Crystal  Space group  Case  Theory  Remark  E_vac − E_CBM [eV]
ZnCdMgSe3  P3m1  (11-20) surface, 10.4 Å film  HSE06  -  3.7
CaHI  P4/nmm  free-standing 2D crystal, 3 layers  HSE06+D3  doubtful: the cell may not be fully relaxed  2.5
Li2ZrO3  Cmmm  (100) surface, 4.2 Å film  HSE06  -  1.1
PbCdAsP  Cc  (010) surface, 12.9 Å film  r2SCAN+rVV10  -  4.7
ZnBaP  -  (010)-oriented film, about 12 Å thick (on the ordered crystal's own axes), with Cu for the outermost Zn  HSE06  -  2.0
Al4PAs3  P3m1  (11-20) surface, 9.9 Å film  r2SCAN  -  3.7
Ca2HfO4  Pbam  (100) surface, 11.4 Å film  HSE06  -  2.9
Pt2CoO6  P-31m  (10-11) surface, 12.0 Å film  HISS  doubtful  5.0